NiTaP(010) slab (#62), 7.1 Å slab | HSE06 hybrid DFT (remark: doubtful: it includes the strain energy of another functional's geometry) | surface energy γ: 2.41 J/m²
Heusler GaPd₂Sc(110) slab, 15.6 Å slab | HSE06 hybrid DFT | theoretical band gap Eg: 0.00 eV
Ni7Cu2 (P-62m) | SOGGA | density of states within about 0.4 eV of the Fermi energy: 1.516 states/eV per atom | spin polarization near the Fermi level: -57.91 % | maximum atom-resolved spin moment: 0.672 μB
WHfN(112̄0) slab (#156), 6.2 Å slab | HSE12s+SOC | work function: 3.22 eV
YPt2GaGe (P4/nmm), (100) surface, 8.3 Å film | r2SCAN meta-GGA | surface energy γ: 1.26 J/m²
Ga₂PtIrBa(100) slab (#129), 4.4 Å slab | DFT (PBEsol) | surface energy γ: 1.04 J/m²
Ir₅MoTi₄(110) slab (#123), 4.0 Å slab | HSE06 hybrid DFT (remark: doubtful) | density of states within about 0.2 eV of the Fermi energy: 0.609 states/eV per atom
Ca2LaIr (Pnma) | r2SCAN meta-GGA | average volume per atom: 30.8 Å³ per atom